Calculations on the etch step F2(g) → 2 F (together on 1 Hf) (F2 breaking its F-F bond) on clean a-HfO2 (1.19 nm² surface cell) with r2SCAN+rVV10 (remark: one patch of a glass that a learned potential made) yield a zero-point correction to the reaction energy (from the separated reactants to the product) of 0.08 eV.